DFT results

formula; theory; remark; hopping rate per path in the easiest direction at 25 °C [s⁻¹]; hopping rate per path in the easiest direction at 100 °C [s⁻¹]; hopping rate per path in the easiest direction at 250 °C [s⁻¹]; hopping rate per path in the easiest direction at 400 °C [s⁻¹]
single Nb adatom on a (1×1) Nb monolayer on Mo(110); transition-state theory on r2SCAN+rVV10; "not checked against measurements; the added element's arrangement is assumed"; 8.5e+07; 6.3e+08; 6.2e+09; 2.2e+10
single Ru adatom on one pseudomorphic layer of Co grown on Cu(100); transition-state theory on r2SCAN+rVV10 with PBEsol's prefactor; "not checked against measurements; the adatom is metastable, as it's lower once it enters or rearranges the surface; the added element's arrangement is assumed"; 0.92; 290; 210000; 8e+06